[r2SCAN meta-GGA] H_i in the interfacial region of SiO₂ on Si(110), distance to interface 2 = 5.2 Å, in a-SiO₂, CN(O) = 1 at q = +1, CN(Si) = 1 at q = -1 (remark: one site in one model; one charge is only metastable; a lower state of another sort isn't counted; its depth differs with its charge; the same calculation in HSE06 missed its lab check): E(+1/0) − EV, with EV of Si = 1.56 eV
[transition-state theory on optB88-vdW//r2SCAN+rVV10] clean (0001) surface of ruthenium, reaction HfCp(NMe2)3 → Hf(C5H5)(NMe2)2* + NMe2* (HfCp(NMe2)3 = (cyclopentadienyl)tris(dimethylamido)hafnium) at a full inhibitor layer of butanal (bound by butanal → C4H7O* + ½ H2; 3.8 per nm²), lateral cell area 1.57 nm², under 10 Pa of gas (remark: not checked against measurements; an unconfirmed saddle; the product can fall back, so it assumes a further step that takes 1 s; with estimated vibrations): lg(r_net / s⁻¹) per site, competing pathways excluded, T = 150 °C = -30.3, lg(r_net / s⁻¹) per site, competing pathways excluded, T = 250 °C = -28.4, lg(r_net / s⁻¹) per site, competing pathways excluded, T = 350 °C = -27.1
[PBEsol + Kubo-Greenwood] Pd2Si (P-62m), randomly placed interstitial O atoms, 3.2 per 100 lattice sites, atoms at rest, averaged over directions (remark: not checked against measurements; part may come from the host's own distortion; many defects may have changed form on relaxing; a cell changed shape, which a film might not allow): electrical resistivity in the T → 0 limit = 117 μΩ-cm, residual resistivity per unit defect concentration = 37 μΩ cm per % of sites
[PBEsol (partly with r2SCAN force constants) + T-matrix] zinc-blende BP (F-43m), Mo on B's site, charge -1 (remark: not checked against measurements; from a small supercell, whose images affect the defect strongly): resonant frequency of phonon–defect scattering = 3.6 THz
[r2SCAN meta-GGA] a-InGaZnO₄, O atom (bonded to 3 Ga; 2.99 Å from the defect) at an O vacancy holding one H (charge -1; as H on metal; the missing O was bonded to 2 In, 1 Ga and 1 Zn; nearest metals In at 1.6 Å, In at 2.0 Å, Zn at 2.2 Å, Ga at 3.3 Å and Ga at 3.4 Å) (remark: such values missed their lab check; a learned potential made the glass; metals trap two of the electrons, and in HSE06 such forms are almost never as stable as charge +1): nuclear quadrupole coupling constant C_Q of ¹⁷O = 5.78 MHz, η (EFG) = 0.33
[ωB97M(2) with measured sublimation enthalpies] reaction Mo((CH3)3CN)2(N(CH3)2)2(g) + 7/2 CH3OH(g) → Mo(s) + 4 HN(CH3)2(g) + 7/2 CO(g) + 4 CH4(g) (remark: the same calculation in ωB97M-V missed its lab check): ΔH_298K for the reaction = 0.52 eV
[PBEsol ΔSCF on r2SCAN+rVV10 geometries] α-cristobalite SiO₂ (101) with silanol number αOH = 4.9 nm⁻² (single silanols), C atom (in C8H21HfN2O; bonded to 2 H, N and C; one of 4 alike) of the adsorbed product of the step O-Hf(NEt2)3* + H2O → O-Hf(NEt2)2(OH)* + HNEt2 (earlier: Hf(NEt2)4 binds at O-H and loses NEt2 as HNEt2), adsorbate coverage of 0.61 per nm² (remark: not checked against measurements; the product may have lower forms): core-level C 1s binding-energy shift (relative to C bonded to 2 H, N and C in gaseous Hf(NEt2)4) = -0.07 eV
[r2SCAN+rVV10] a single Cu adatom on Co(0001) with Ge in a quarter of its top layer (remark: not checked against measurements; the added element's arrangement is assumed): adatom migration barrier for hopping in the most favorable direction = 0.312 eV
[rev-vdW-DF2 on r2SCAN+rVV10 geometries] amorphous SiOCN with 11% H (modelled as Si40O40N18C10H14), reaction Si-N + H2O → Si-OH + H-N of one molecule with one Si-N bond, at one 1.68 Å bond picked for a low transition state, with the attacked Si bonded to 3 O and 1 N, and the leaving N to 1 H and 2 Si at angles of 118° and 125° to the bond (remark: the same calculation in r2SCAN+rVV10 missed its lab check on reaction energies; the glass is a bond-switching model; the attacked bond doesn't fully break): E(product) − E(empty glass) − E(free molecule) = -0.92 eV
[r2SCAN+rVV10] hydroxylated monoclinic HfO2(-111), with 2.3 terminal OH and 2.3 bridging OH per nm², C atom (in C7H12HfNO; bonded to 3 H and N; one of 2 alike) of the adsorbed product of the step O-Hf(C5H5)(NMe2)2* + H2O → O-Hf(C5H5)(NMe2)(OH)* + HNMe2 (earlier: HfCp(NMe2)3 binds at O-H and loses NMe2 as HNMe2), coverage 0.76 per nm² (remark: the product may have lower forms): smallest bonded C–H distance = 1.09 Å, length of the longest carbon–hydrogen bond = 1.10 Å, d_C-N = 1.48 Å, height above the topmost non-hydrogen atom of the adsorbate-free surface = 1.1 Å
[a collision-limit estimate on ωB97M(2)//PBE0-D3(BJ)] gas-phase reaction GeH2Cl2 → GeHCl2 + H (remark: not checked against measurements): log10 of an upper bound on the high-pressure rate constant in s⁻¹ at 200 °C = -20.6, log10 of an upper bound on the high-pressure rate constant in s⁻¹ at 300 °C = -14.0, log10 of an upper bound on the high-pressure rate constant in s⁻¹ at 400 °C = -9.3
[DFT (PBEsol)] amorphous Al₂O₃ with 7.2 OH/nm², band of the antisymmetric C-H stretch of CH3 bonded to Si (6 modes per cell) at the reacting site after the step O-H* + SiMe3(NMe2) → O-SiMe3* + HNMe2, 1.1 nm² per periodic cell (remark: not checked against measurements; one small patch, and a learned potential made the glass; the product may have lower forms; rough, from few k-points): IIR per cell (in-plane, x + y) = 53 km/mol
[rev-vdW-DF2//r2SCAN+rVV10] clean (110) surface of tungsten, reaction AlEt3 → AlEt2* + Et* (AlEt3 = triethylaluminium) at a full inhibitor layer of aniline (bound by aniline → C6H6N* + ½ H2; 2.0 per nm²), in-plane cell area 1.48 nm² (remark: not checked against measurements): TS energy relative to separated reactants = -1.35 eV, Ea from the adsorbed state = 0.44 eV, ΔETS, inhibited minus uninhibited surface, each at its best site = 0.91 eV, ΔE_rxn (separated reactants → adsorbed products) = -2.29 eV
[DFT (PBEsol)] Mn at the Σ5 (001) twist grain boundary in fcc Rh, one solute atom per 0.72 nm² (remark: only its sign in r2SCAN was checked against measurements): change in Griffith work of interfacial separation per solute atom (Rice-Wang, negative if embrittling), solute at the energetically preferred site on either fracture surface = -0.06 eV
[r2SCAN meta-GGA] amorphous In-Ga-Zn-O (In:Ga:Zn = 2:1:3), Zn atom (bonded to 4 O; to 5 O without the defect; 3.13 Å from the defect) at an O vacancy holding one H (charge -1; as H on metal; the missing O was bonded to 1 In and 2 Zn; nearest metals Zn at 1.9 Å, Zn at 2.2 Å, In at 2.4 Å, In at 2.8 Å and Zn at 3.1 Å) (remark: not checked against measurements; a learned potential made the glass; it may ionize in a larger cell; metals trap two of the electrons, and in HSE06 such forms are almost never as stable as charge +1; without the cell's charged background, about 0.2 eV higher per unit of positive charge; with the core hole its sign may differ): initial-state Zn 1s core-level binding energy shift relative to the Zn average in the defect-free film = -0.71 eV, initial-state ΔBE(Zn 1s) vs. the same atom without the defect = 0.12 eV
[r2SCAN+rVV10//rev-vdW-DF2] tetragonal Nb₅Si₃ (I4/mcm, No. 140): enthalpy of formation = -0.75 eV per atom [expt.: formation enthalpy -452.2 kJ/mol, or -0.5858 eV/atom]
[r2SCAN+rVV10] Si(100)-(2×1):H with one H per dimer atom, reaction Si-H* + SiH3Cl → Si-SiH3* + HCl, in-plane cell area 1.18 nm² (remark: this method missed its lab check on barriers): Ea from the adsorbed state = 1.83 eV, TS energy relative to separated reactants = 1.57 eV
[r2SCAN-D4/SMD//B3LYP-D4 with no outer waters] aqueous equilibrium [CeF6]²⁻ + F⁻ ⇌ [CeF7]³⁻ (remark: the same calculation in ωB97M-V/SMD missed its lab check; the method's mean absolute error on like measurements is 8.8 log units): log10 of the stability constant at 25 °C = 2.0
[r2SCAN meta-GGA] amorphous In-Ga-Zn oxide (In:Ga:Zn = 4:2:3), Ga atom (bonded to 4 O; 3.25 Å from the defect) at an O vacancy (charge 0; the missing O was bonded to 1 In, 1 Ga and 2 Zn; nearest metals Ga at 1.7 Å, Zn at 1.9 Å, Zn at 2.0 Å, In at 2.9 Å and Ga at 3.2 Å) (remark: such values missed their lab check; a learned potential made the glass): ⁷¹Ga quadrupolar coupling constant C_Q = 20.9 MHz, η (EFG) = 0.84
[r2SCAN-D4//ωB97X-D3(BJ)] cleavage of the Zn(NSi₂H₆)–Cl bond in gas-phase ZnCl(NSi₂H₆) (remark: not checked against measurements): ΔE_diss(0 K) = 4.48 eV
[optB88-vdW//rev-vdW-DF2] the reaction Ti(NH)Cl3* → TiNCl3* + H* on N/Ti-terminated TiN(100) (remark: this method puts whole depositions too far uphill): reaction energy E_rxn, non-interacting separate adsorbates = 0.92 eV
[r2SCAN-D4//ωB97X-D3(BJ)] gas-phase dissociative ionization e⁻ + 4-MeC6H4NH2 → C7H7⁺ (SMILES Cc1cc[c]cc1) + NH2 + 2 e⁻, parent molecule: 4-methylaniline: thermochemical threshold Eth(0 K) = 12.27 eV
[LAK on r2SCAN geometries] As-doped 4H-SiC (P6₃mc, 3.0×10²¹ cm⁻³, 6.25% of Si sites substituted), charge-neutral periodic doping, quasicubic site bonded to 4 carbon atoms, cell fixed to the undoped r2SCAN lattice, dopant site symmetry 3m, no spin-orbit interaction (remark: not checked against measurements; another form is close in energy, and other methods may prefer it): εF − εc for rigid undoped-host bands at matched electron concentration = 0.533 eV, rigid-band density of states at the Fermi level of the undoped host at the same electron concentration = 1.1e+22 per eV per cm³
[r2SCAN+rVV10//rev-vdW-DF2] adsorbed NH₃ on the iridium (111) surface already bearing 1.9 methylcyclopentadienyl groups per square nanometer, slab cell with a surface area of 1.61 nm² (remark: the same calculation in rev-vdW-DF2 missed its lab check on clean surfaces): adsorption energy E_ads (negative = bound) = -0.96 eV
[B3LYP-D4/C-PCM with 12 explicit outer waters] aqueous-phase [InCl₂(H₂O)₄]+, octahedral, S = 0: average In–Cl bond length = 2.492 Å, In–water bond distance (avg.) = 2.236 Å, no. of H-bonds donated to outer H₂O = 8, no. of H-bonds accepted from outer H₂O = 3
[r2SCAN + Boltzmann transport with a constant relaxation time] Zr2Au (I4/mmm), r2SCAN structure (remark: this method missed its lab check on Hall coefficients for a constant mean free path; the lattice has imaginary phonons at 295 K in one or more functionals): 295 K ordinary Hall coeff. (low field, B along a, − for electrons, + for holes) = 7.39 ×10⁻¹⁰ m³/C, low-field ordinary Hall coeff. (295 K, B ∥ c, n-type negative) = 1.37 ×10⁻¹⁰ m³/C, directional mean of the ordinary Hall coefficient for ωcτ ≪ 1 at 295 K (RH < 0 for electrons) = 5.38 ×10⁻¹⁰ m³/C
[RPBE//rev-vdW-DF2] orthorhombic PtSi(011) surface (Pnma, No. 62), outer planes as cut: Si2/Si2/Pt2/Pt2 at depths of 0.0/1.0/1.9/2.2 Å, axes: 5.7 × 3.6 × 6.0 Å (remark: not checked against measurements; the surface reconstructs far from this termination): WF = 4.20 eV [expt.: PtSi (Pnma): work function 4.97 eV]
[binary-encounter-Bethe (BEB) theory on Hartree-Fock orbitals with an ωB97M-V threshold] gaseous InCl2(NH3), name: amminedichloroindium (remark: not checked against measurements): electron-impact total ionization cross section (TICS) at 70 eV = 13.3 Å², electron-impact total ionization cross section (TICS) at 100 eV = 12.9 Å², electron-impact total ionization cross section (TICS) at 200 eV = 10.2 Å², electron-impact total ionization cross section (TICS) at 500 eV = 6.11 Å², electron-impact total ionization cross section (TICS) at 1000 eV = 3.74 Å²
[HSE06-D3(BJ)//r2SCAN+rVV10] 2×1-reconstructed Ge(001), otherwise Cl-terminated, reaction B2H6(g) → BH3* + BH3(g) (dissociative adsorption) at the two atoms of one dimer (bare Ge and bare Ge), in-plane supercell area 2.56 nm² (remark: not checked against measurements): precursor-state adsorption energy before reaction (negative = bound) = -0.59 eV, reaction energy from separated reactants to separated products = 0.72 eV
[r2SCAN meta-GGA] O-deficient site (V_O) with 2 H added, close to the a-SiO₂/a-InGaZnO₄ interface, d_int = 1.6 Å (in a-SiO₂, from interface #1) (remark: one site in one model; includes a wider rearrangement of the stack; its depth differs with its charge; not checked against measurements): Eb (positive = bound) vs. 2 isolated interstitial H atoms 4.1 Å into a-SiO₂, EF at the CBM of a-InGaZnO₄ = 1.52 eV
[harmonic transition-state theory on optB88-vdW//rev-vdW-DF2] CH₃O* → HCHO* + H* on Ru/Si-terminated RuSi(110) with the CsCl structure (remark: the same calculation in rev-vdW-DF2 missed its lab check on barriers): base-10 logarithm of the forward reaction rate constant in s⁻¹ at 200 °C = 0.6, base-10 logarithm of the forward reaction rate constant in s⁻¹ at 300 °C = 2.6, base-10 logarithm of the forward reaction rate constant in s⁻¹ at 400 °C = 4.0, log10 of the backward rate constant in site⁻¹ s⁻¹ at 300 °C and unit coverages = 7.9
[RPBE ΔSCF on r2SCAN+rVV10 geometries] pristine copper (111) substrate, surface Cu atom (bonded to 9 Cu, and to Mo of the adsorbate; 0.2 Å below the adsorbate-free surface's top heavy atom) beside intact adsorbed MoO2Cl2, adsorbate coverage of 1.14 per nm² (remark: its lab check passed, but had no case like this; partly dissociated, with a bond stretched by over 18%; at best metastable, as a reacted form is lower): copper 2p3/2 electron binding energy below the Fermi level after calibration against a single experimental peak = 933.04 eV, binding energy offset of the copper 2p3/2 photoemission peak from the substrate's own peak = 0.23 eV